Computed values

Crystal; Case; Functional; Remark; Vertical level above valence band of orthorhombic Hf0.5Zr0.5O2 (charge 0 to -1) [eV]; Energy gained by relaxing the defect in charge state -1 from the geometry of charge state 0 [eV]; Vertical level above valence band of orthorhombic Hf0.5Zr0.5O2 (charge -1 to 0) [eV]; Energy gained by relaxing the defect in charge state 0 from the geometry of charge state -1 [eV]; Configuration-coordinate difference ΔQ between the 0 and -1 charge states [amu^½ Å]
O vacancy near the o-Hf₀.₅Zr₀.₅O₂(100)/a-SiO₂ interface; in orthorhombic Hf₀.₅Zr₀.₅O₂, 4.5 Å from interface 2, at a mixed 1Hf/2Zr coordinated site; hybrid DFT (HSE06); "one site in one model; a metastable level; this method missed its lab check"; 5.78; 0.68; 4.25; 0.86; 3.2